First-principles data

Zn5S2Te3 (space group Cm), neutral Zn vacancy (site 2 of 5), 30-atom cell, from the pure elements by PBEsol → formation energy 1.68 eV
Ba4BiAsSb2O12 (space group I4/mmm) by MACE-MPA-0 (machine-learned potential) → bulk modulus 120 GPa
NbSnS4 (space group P2/m), neutral native tin interstitial (Sn_i), 24-atom host supercell by PBE → density of states within about 0.4 eV of the Fermi level 0.334 states/eV per atom
MgCd2Zn3O6 (space group P31m) by LDA → volume 12.9 Å³/atom
SrCu2O2 (space group Fddd), N substituting for O, 1 in 12 by PBE → lattice constant a 7.866 Å, lattice constant b 7.862 Å, lattice constant c 9.874 Å, mean distance from the doped site to its 2 nearest neighbours 1.811 Å, change in volume per atom 0.372 %
Pt3Se4Te2 (space group C2/m), (010) surface, 3.9 Å film by PET-OMAD-S (machine-learned potential) → surface energy 0.57 J/m2
Ga3AlN3As (space group P3m1), neutral nitrogen vacancy defect (Vac_N) (site 3 of 3), 32-atom host supercell by PBE → mean outward shift of the defect site's first shell of neighbours -0.244 Å, largest shift of a host atom 0.945 Å
InGa3Sb4 (space group R3m), (11-20) surface, 11.2 Å film by r2SCAN → ionization energy 4.73 eV
(10-10)-oriented w-BN surface (space group P6_3mc), film 6.6 angstroms in thickness by MS2 → ionization energy 5.81 eV
1T-HfS2, nanosheet, 2 monolayers by rev-vdW-DF2 → ionization energy 6.63 eV
KSbO3 (space group R-3) by PBE (remark: doubtful: it includes the strain energy of another functional's geometry) → formation energy -1.45 eV/atom
(11-20)-oriented GaAlN2 surface (space group R3m), film 4.7 angstroms in thickness by PBE → mean distance to the nearest neighbour 1.846 Å, distance between the film's outermost nuclei 3.308 Å, shortest distance between two atoms 1.805 Å
ramsdellite MnO2 (space group Pnma) by r2SCAN (remark: not the ground state; doubtful: it includes the strain energy of another functional's geometry) → formation energy -1.98 eV/atom; vs experimental value: formation enthalpy -520.1 kJ/mol (orthorhombic, 298 K)
WMoSe4 (space group Cc), nanosheet, 2 monolayers by HSE06@PBE (remark: doubtful) → ionization energy 5.17 eV
GaAl6As5Sb2 (space group Cm) by PBEsol → lattice constant a 7.118 Å, lattice constant b 4.110 Å, lattice constant c 23.63 Å
Bi2Sb2SeTe5 (space group P1) by PBE0 → computed band gap 0.98 eV